Crystal; Case; Theory; Remark; Result
α-cristobalite SiO2(101) with 4.9 F per nm²; "C atom (bonded to 2 H, N and C; C-N 1.49 Å, C-C 1.52 Å) of intact adsorbed Hf(NEtMe)4, coverage 0.61 per nm²"; HSE06 ΔSCF on r²SCAN+rVV10 geometries; not checked against measurements; shift in C 1s core binding energy relative to carbon attached to 2 H, N and another C in Hf(NMeEt)4 gas 1.09 eV
clean m-HfO2(-111); "C atom (bonded to 3 H and Al; C-Al 1.96 Å) of intact adsorbed AlMe3, surface concentration Γ = 0.76 nm⁻²"; PBEsol ΔSCF on r²SCAN+rVV10 geometries; not checked against measurements; C 1s binding energy shift relative to C bonded to 3 H and Al in gas-phase trimethylaluminum -1.44 eV
4H-SiC/SiO2 heterostructure formed on the polar faces; "C atom (bonded to 3 Si at 1.79 to 1.80 Å; 2.3 Å from the defect's centre; 1.0 Å into the 4H-SiC from the interface at the Si face (0001) of 4H-SiC) at a Si vacancy with added 3 H (charge -1; 3.4 Å into the 4H-SiC from the interface at the Si face (0001) of 4H-SiC) in a stack"; HSE06 ΔSCF; "atoms' shifts narrowly missed their lab check; one small model of the interface"; E_B(C 1s) − ⟨E_B⟩(C 1s inside defect-free 4H-SiC) -1.90 eV
OH-terminated amorphous Al2O3 (7.2 OH nm⁻²); "C atom (in C2H6In; bonded to 3 H and In; C-In 2.15 Å) of the adsorbed product of the step O-H* + InMe3 → O-InMe2* + CH4, surface concentration Γ = 0.90 nm⁻²"; r²SCAN ΔSCF on r²SCAN+rVV10 geometries; "not checked against measurements; one small patch, and a learned potential made the glass; the surface is metastable, as it has a lower form; the product may have lower forms"; "shift in carbon 1s binding energy from that of carbon bonded to 3 H and In in trimethylindium vapour 0.15 eV; initial-state term of the C 1s BE shift, ref. C bonded to 3 H and In in gaseous InMe3 0.97 eV; final-state effect in the C 1s core-level binding energy shift with respect to C coordinated to 3 H and In in gas-phase TMIn -0.82 eV"